Simulation summary

Crystal; Theory; Result
Ni2Ge (001) on YOF (0001); r2SCAN+rVV10; "shortest nearest-neighbor distance across the interface 2.13 Å; interface dipole potential 0.860 eV"
Fm-3m Au(111) on I4/mmm Ca2ZnN2(110), fit 2; r2SCAN+rVV10; "shortest nearest-neighbor distance across the interface 2.39 Å; interface dipole potential 2.14 eV"
Au (100) on Ba3In2O6 (001); r2SCAN+rVV10; "shortest nearest-neighbor distance across the interface 2.47 Å; interface dipole potential 2.22 eV"
Bi3Se4 (0001) on rhombohedral Al2O3 (0001); r2SCAN+rVV10; "shortest nearest-neighbor distance across the interface 2.59 Å; interface dipole potential -1.21 eV"
Ag (110) on La2TiO5 (001), fit 2; r2SCAN+rVV10; "shortest nearest-neighbor distance across the interface 2.35 Å; interface dipole potential 1.78 eV"
Zn (0001) on trigonal Si3N4 (10-10); r2SCAN+rVV10; "shortest nearest-neighbor distance across the interface 1.93 Å; interface dipole potential -0.155 eV"
Cmce Ga(111) on P63/mmc AgAlO2(10-10); r2SCAN+rVV10; "shortest nearest-neighbor distance across the interface 1.90 Å; interface dipole potential 0.0477 eV"
Cr2AlC (0001) on Cu2CdGeTe4 (110); r2SCAN+rVV10; "shortest nearest-neighbor distance across the interface 2.47 Å; interface dipole potential -0.0427 eV"
Au (110) on Nd2O2Te (103); r2SCAN+rVV10; "shortest nearest-neighbor distance across the interface 2.36 Å; interface dipole potential 1.70 eV"
Al (110) on SrCN2 (01-12), fit 2; r2SCAN+rVV10; "shortest nearest-neighbor distance across the interface 1.97 Å; interface dipole potential 1.91 eV"
TaC (100) on K2SnCl6 (100); r2SCAN+rVV10; "shortest nearest-neighbor distance across the interface 2.77 Å; interface dipole potential 0.0423 eV"
BaO2 (001) on SiC (100) (F-43m); r2SCAN+rVV10; shortest nearest-neighbor distance across the interface 1.54 Å